1. chlorine-on-oxygen substitutional defect in InGaZnO$_{4}$ (amorphous, 270 K/ps cooling), O site originally coordinated by two Ga at 1.90 and 2.04 Å and two In at 2.12 and 2.30 Å: DFT-HSE06 (remark: a learned potential made the glass; not checked against measurements; one site in one model; includes a lasting rearrangement of the glass) (+/-) transition level below the conduction band -0.76 eV
2. substitutional N at the O site in a-InGaZnO with In:Ga:Zn = 1:3:2, host O site with Ga/Zn/Ga/Zn neighbours originally at 1.84/1.98/2.01/2.16 Å: DFT-r2SCAN (remark: a learned potential made the glass; not checked against measurements, and a related check on crystals missed; the RPA puts such levels lower in energy; one site in one model) (+/-) transition level below the conduction band 0.84 eV
3. V_OH defect (one H inside an O vacancy) in a-In-Ga-Zn-O with In:Ga:Zn = 1:4:1, mean over 3 sites with 1 In + 1 Ga + 1 Zn around the site: DFT-HSE06 (remark: a learned potential made the glass; not checked against measurements; the RPA puts such levels lower in energy; some of its traps are shallow in r2SCAN, and may ionise in a larger cell) (+/-) transition level below the conduction band -0.34 eV, thermodynamic transition level ε(+1/-1) measured downwards from the CBM, after any downhill hop in each charge state -0.45 eV
4. an O vacancy in amorphous In-Ga-Zn oxide (In:Ga:Zn = 2:1:1), 171-atom sample no. 5: DD-PBE0 (remark: a learned potential made the glass; not checked against measurements; corrected for the glass's own relaxation) energy of the conduction band minimum relative to the (+2/0) transition level, between each charge state's most favourable site 0.42 eV